r2SCAN shifted to the HSE06 gap gives Na3YNp2S6 (C2/m) a refractive index at 589 nm normal to the ab plane of 2.28, a b-axis refractive index at 589 nm of 3.01 and an index of refraction for a-polarized light (589 nm) of 3.01.

r2SCAN+rVV10 shifted to the HSE06 gap gives Tl2Ag2GeTe4 (Fmm2) an index of refraction for a-polarized light (589 nm) of 3.61, a b-axis refractive index at 589 nm of 3.72 and a refractive index along the c axis at 589 nm of 4.38.

r2SCAN shifted to the HSE06 gap gives BaP3NO11 (P21/c) a refractive index (589 nm, 37° from c) of 1.49, a b-axis refractive index at 589 nm of 1.60 and a principal refractive index at 589 nm (13° from a) of 1.64.

r2SCAN shifted to the HSE06 gap gives Tl2CuMnS4 (Fddd) an index of refraction for a-polarized light (589 nm) of 2.52, a b-axis refractive index at 589 nm of 2.91 and a refractive index along the c axis at 589 nm of 3.07.

In the lab, ZnMn2O4 (hetaerolite, I41/amd) shows a refractive index of 2.34 (at 589 nm, in the basal plane) and a refractive index of 2.14 (at 589 nm, along c). r2SCAN+U shifted to the HSE06 gap gives zinc manganite (Fddd) an index of refraction for a-polarized light (589 nm) of 2.30, a b-axis refractive index at 589 nm of 2.27 and a refractive index along the c axis at 589 nm of 2.02.

r2SCAN shifted to the HSE06 gap predicts that zircon-type scandium arsenate has an ordinary refractive index at 589 nm of 1.88 and a refractive index along the c axis at 589 nm of 2.00.

r2SCAN shifted to the HSE06 gap predicts that LiHgPS4 (I-4) has an ordinary refractive index at 589 nm of 2.38 and a refractive index along the c axis at 589 nm of 2.33.

r2SCAN+rVV10 shifted to the HSE06 gap gives C18H42O2OsP2 (P-1) a principal refractive index at 589 nm (24° from a) of 1.69, a refractive index (589 nm, 47° from c) of 1.74 and a refractive index n at 36° from [010] (λ = 589 nm) of 1.82.

r2SCAN shifted to the HSE06 gap gives Na3CuO2 (Ibam) an index of refraction for a-polarized light (589 nm) of 1.89, a b-axis refractive index at 589 nm of 1.89 and a refractive index along the c axis at 589 nm of 1.94.

r2SCAN shifted to the HSE06 gap gives Y3AgGeS7 (P63) an ordinary refractive index at 589 nm of 2.78 and a refractive index along the c axis at 589 nm of 2.75.

r2SCAN shifted to the HSE06 gap gives beta-cadmium uranate an index of refraction for a-polarized light (589 nm) of 2.23, a b-axis refractive index at 589 nm of 2.00 and a refractive index along the c axis at 589 nm of 2.29.

r2SCAN+U shifted to the HSE06 gap gives SrZn2MnF8 (I-4) an ordinary refractive index at 589 nm of 1.52 and a refractive index along the c axis at 589 nm of 1.51.

r2SCAN shifted to the HSE06 gap gives GdLu3S6 (P21/m) a principal refractive index at 589 nm (5° from a) of 2.69, a b-axis refractive index at 589 nm of 2.73 and a principal refractive index at 589 nm (axis nearly normal to the ab plane) of 2.73.

r2SCAN+rVV10 shifted to the HSE06 gap predicts that C8H13ClN4O3 (C2) has a b-axis refractive index at 589 nm of 1.54, a principal refractive index at 589 nm (29° from a) of 1.74 and a refractive index (589 nm, 47° from c) of 1.76.

r2SCAN shifted to the HSE06 gap gives RbK2Pb2F7 (C2/m) a b-axis refractive index at 589 nm of 1.60, a principal refractive index at 589 nm (3° from a) of 1.60 and a principal refractive index at 589 nm (axis nearly normal to the ab plane) of 1.61.

r2SCAN shifted to the HSE06 gap gives KNaTiF6 (P312) an ordinary refractive index at 589 nm of 1.44 and a refractive index along the c axis at 589 nm of 1.43.